Calculated properties

| formula | space group | system | method | remark | result |
|---|---|---|---|---|---|
| tantalum diboride | P6/mmm, no. 191 | gold at an interstitial site | RPBE on r2SCAN geometries | not checked against measurements; it pushes an atom of B off its site | solution energy of Au relative to bulk Au 8.51 eV |
| 4H-SiC | P63mc | Cl on C's site, 4H polytype, hexagonal (h) C site, neutral, 1 unpaired electron, 1e20 defects/cm³ | HSE06 (partly with r2SCAN force constants) + T-matrix and Boltzmann transport | the same calculation in r2SCAN missed its lab check; leaves out scattering by the defect's spin or reorientation; from a small supercell, whose images affect the defect strongly | ⟨τ_ph-def⁻¹⟩ at 2 THz 0.19 ns⁻¹; ⟨τ_ph-def⁻¹⟩ at 3 THz 1.3 ns⁻¹; ⟨τ_ph-def⁻¹⟩ at 4 THz 5.6 ns⁻¹; ⟨τ_ph-def⁻¹⟩ at 6 THz 120 ns⁻¹; ⟨τ_ph-def⁻¹⟩ at 8 THz 170 ns⁻¹; ⟨τ_ph-def⁻¹⟩ at 12 THz 110 ns⁻¹ |
| first intermediate in the aqueous cleavage of the Si-Si bond of Si(OSiH3)(SiH3)2-SiH3 (a cluster model of silicon under its native oxide) by HF2⁻ | - | 3 further explicit waters, etchant at 1 mol/L, associative path; at this point: adduct | B3LYP-D4/C-PCM | - | Si–Si_LG distance (LG: leaving group) 2.351 Å; Si-F bond length (entering group) 1.935 Å; ∠(new ligand–central atom–leaving group) 86 ° |
| a-SiO2 surface, OH coverage 4.1 nm⁻² | - | reaction O-H* + O-V(NMe2)3* → (O)2V(NMe2)2* + HNMe2 (later ligand exchange; following O-H* + V(NMe2)4 → O-V(NMe2)3* + HNMe2; the grafted V is bonded to one O of the surface), surface cell area 1.45 nm² | transition-state theory on ωB97M-V//r2SCAN+rVV10 with a CCSD(T) cluster correction | r2SCAN+rVV10 missed its lab check on barriers; a higher saddle may lie on the way; one patch of a glass that a learned potential made; the products lie above the transition state | log10 of k in 1/s for the activated step at a temperature of 100 °C 4.7; log10 of k in 1/s for the activated step at a temperature of 200 °C 6.3; log10 of k in 1/s for the activated step at a temperature of 300 °C 7.4; log10 of k in 1/s for the activated step at a temperature of 400 °C 8.1 |
| HF-modified a-HfO2 (10.0 HF per nm² added to the bare surface) | - | recoil ejection of HF from the surface, 1.19 nm² cell, 0 K, initial velocity along the outward normal given to the whole HF unit, which is anchored by 1 F-Hf bond and whose F sits 1.84 Å below the top atom | RPBE on r2SCAN geometries | not checked against measurements; a learned potential made the glass | energy required to fully detach neutral HF without re-optimisation of either fragment 1.01 eV |
| amorphous Ga-Zn oxide (Ga:Zn = 1:1) | - | O atom (bonded to 1 Ga and 3 Zn; 3.28 Å from the defect) at an O vacancy (charge +2; the missing O was bonded to 1 Ga and 3 Zn; nearest metals Ga at 2.1 Å, Zn at 2.2 Å, Zn at 2.3 Å, Zn at 2.4 Å and Zn at 3.7 Å) | LAK on r2SCAN geometries | such values missed their lab check; a learned potential made the glass; the sign means little, as η is near 1 | ¹⁷O quadrupole coupling C_Q (eQV_zz/h) 1.25 MHz |
| monoclinic ZrO2 | P21/c | Ga on Zr's site next to Ta on Zr's site, charge -1, spin 1/2, about C1 symmetry, nucleus: Ga with 6 O at 1.92 to 2.23 Å, part of the defect, 3.71 Å from the atom with the most spin | DD-PBE0 on HSE06 geometries | - | nuclear quadrupole coupling constant (NQCC) of gallium-69 10.4 MHz; Voronoi atomic spin population ρ 0.002 electrons |
| gaseous Ti(OMe)4(OMe2) | - | name: (dimethyl ether)tetramethoxotitanium | ωB97M-V//ωB97X-D3(BJ) | - | energy of the relaxed cation relative to the cation at the neutral geometry -1.11 eV |
| cubic Y2O3 | Ia-3 | Al on Y's site next to Zr on Y's site, charge 0, spin 1/2, on the Y site with 6 O at a mean 2.28 Å and the Y site with 6 O at a mean 2.28 Å, about C1 symmetry, nucleus: Zr with 6 O at 2.01 to 2.23 Å, part of the defect, 6.01 Å from the atom with the most spin | r2SCAN on HSE06 geometries | not checked against measurements; the sign means little, as η is near 1 | ⁹¹Zr nuclear quadrupole coupling constant (NQCC) 29.3 MHz |
| amorphous In-Ga-Zn oxide (In:Ga:Zn = 3:2:1) | - | In atom (with a share of the trapped electrons; neighbours O at 2.20, 2.26, 2.28 and 2.36 Å; nearest metal In at 2.95 Å; 1.86 Å from the defect) at an O vacancy holding one H (charge -1; as H on metal; the missing O was bonded to 1 In, 1 Ga and 1 Zn; nearest metals In at 1.9 Å, Ga at 2.0 Å, Zn at 2.4 Å, In at 2.5 Å and Ga at 3.0 Å) | r2SCAN ΔSCF | not checked against measurements; a learned potential made the glass; it may ionize in a larger cell; metals trap two of the electrons, and in HSE06 such forms are almost never as stable as charge +1; includes a lasting rearrangement of the glass; without the cell's charged background, about 0.2 eV higher per unit of positive charge | indium 3d core-level binding energy minus its mean value in the film without defects -0.42 eV |
| Cu2Al3 | P-3m1, no. 164 | nitrogen at an interstitial site, with one Cu atom displaced off-site | LAK + defect scattering theory | not checked against measurements; less reliable, as a host atom has left its site | orientationally averaged specific residual resistivity (dilute limit) 32.6 μΩ cm per at.% |
| amorphous InZnO_x (In/Zn = 1/2) | - | O atom (bonded to 4 Zn; 3.92 Å from the defect) at interstitial H (charge +1; as a hydroxyl; nearest metals Zn at 2.3 Å, Zn at 2.5 Å, Zn at 2.5 Å, In at 2.6 Å and Zn at 2.7 Å) | r²SCAN | such values missed their lab check; a learned potential made the glass | ¹⁷O quadrupole coupling C_Q (eQV_zz/h) 1.25 MHz; electric field gradient asymmetry parameter 0.78 |
| reaction AlH2(hfac)* → AlH(hfac)* + H* on Al/Cu-terminated θ-CuAl2(101) | - | hfac: hexafluoroacetylacetonate | optB88-vdW//rev-vdW-DF2 | this method puts whole depositions too far uphill | reaction energy with each species adsorbed separately -0.33 eV |
| dissociation step Mo(NH)(CO)3(ad) → Mo(CO)3(ad) + NH(ad) on β-Mo2N(001) with mixed Mo/N termination | - | - | harmonic transition-state theory on rev-vdW-DF2 | this method missed its lab check on barriers; a ligand is bound by another atom than usual | log10 of the backward rate constant in site⁻¹ s⁻¹ at 300 °C and unit coverages 8.9 |
| bare α-Al2O3(0001) | - | N atom (bonded to 2 C and Ta; one of 3 alike) of intact adsorbed Ta(NMe2)5, coverage 0.73 per nm² | HSE06 ΔSCF on r2SCAN+rVV10 geometries | its lab check passed, but had no case like this; partly dissociated, with a bond stretched by over 18%; at best metastable, as a reacted form is lower | N 1s BE (vs. E_vac of the adsorbate-free surface, one-point calibration to experiment) 403.75 eV |
| titanium silicate model compound Si(OH)3-OTi(OH)3 undergoing Si–O cleavage by HF2⁻ in aqueous medium | - | plus 3 explicit H2O, etchant conc. 1 M, proceeding associatively | PBE0-D3(BJ)/SMD//B3LYP-D4 | this method missed its lab check; the change with temperature is unreliable; the metal has fewer neighbors than in many solids, so may react far more easily than its film; the metal may hold too few waters; forms with a further bridge, which can be much lower, were left out | per-bond log10 TST rate (rate in s⁻¹) for 1 M etchant at T = 80 °C 5.1 |
| cubic Sc2O3 | Ia-3 | interstitial Pd, in the lowest form on its migration path | HSE | a rival form or path lies close; not checked against measurements | defect relaxation volume for q = 0 14.6 Å3 |
| β-silicon nitride | P63/m, no. 176 | complex formed by a carbon dopant on a silicon site and a hafnium dopant on a silicon site, total spin moment of 0 μB in the -2 charge state and 1 μB in the -3 charge state | DD-r2SCAN | it has rearranged away from the named sites; such values missed their lab check | vertical emission energy for radiative electron capture at charge state -2 0.86 eV; vertical defect-to-conduction-band transition energy, initial charge -3 2.73 eV; E_em for hole capture at q = -3 (vertical, if radiative) 4.22 eV; Franck-Condon photoionization energy for hole release from charge -2 6.09 eV |
| IGZO | P2/m, no. 10 | complex formed by a nitrogen dopant on an oxygen site and a vacancy on the zinc sublattice, cations ordered, before electron capture at the O site with 3 In + 1 Zn (2.12 Å mean bond length), after it at the O site with 2 Ga + 2 Zn (1.99 Å mean bond length), net moment 0 μB at charge +3 and 1 μB at charge +2 | HISS | it has rearranged away from the named sites; the same atoms are lower as another defect; an unsure charge correction; from an extrapolated curve; such barriers missed their lab check, and real ones can be far lower | ΔE_b for electron capture, q = +3 (classical, from potential energy curves along the configuration coordinate) 0.00 eV |
| amorphous Ga-Zn oxide (Ga:Zn = 1:2) | - | Ga atom (bonded to 4 O; 2.50 Å from the defect) at interstitial H (charge -1; as H on metal; nearest metals Zn at 1.6 Å, Zn at 1.7 Å, Ga at 2.5 Å, Zn at 2.9 Å and Zn at 2.9 Å) | r²SCAN | such values missed their lab check; a learned potential made the glass; usually not the lowest form at this charge; includes a lasting rearrangement of the glass | ⁷¹Ga quadrupolar coupling constant C_Q 11.6 MHz; electric field gradient asymmetry parameter 0.35 |
| Hf at the Σ9 (114)[1-10] symmetric tilt grain boundary in bcc Mo | - | substituting on the most open Mo site, one solute atom per 0.84 nm² | r²SCAN | this method missed its lab check | segregation energy relative to a substitutional site in bulk Mo (negative = favorable segregation) -1.27 eV |
| hafnium silicate | I41/amd, no. 141 | silver dopant on a silicon site | r2SCAN with HSE06 band edges | less sure for a partly filled d or f shell; the host's gap may be too narrow | (−2/−3) defect level above the top of the valence band 4.36 eV; (−2/−3) defect level below the bottom of the conduction band 2.89 eV |
| Al5W | P6322 | interstitial N next to a vacancy of Al, vacancy on the 6g Al site | r2SCAN + defect scattering theory | not checked against measurements; only the initial slope, as a whole at.% may add far less; may not be converged with the cell's size; probably only metastable against splitting into two defects | orientationally averaged specific residual resistivity (dilute limit) 28.8 μΩ cm per at.%; dilute-limit defect resistivity per at.% for current along a 28.0 μΩ cm per at.%; dilute-limit defect resistivity per at.% for current along c 30.5 μΩ cm per at.% |
| the aqueous cleavage of the Ga-Sb bond of Ga(OH)2(H2O)-SbH2 (a cluster model of GaSb) by HF | - | 3 further explicit waters, etchant at 1 mol/L, a path on which the metal first binds the new group | LC-ωPBE-D3(BJ)/SMD//B3LYP-D4 | this method missed its lab check; includes the metal's uptake of water; the metal may hold too few waters | free energy of the product complex with respect to the isolated reactants at 25 °C -12.9 kJ mol⁻¹ |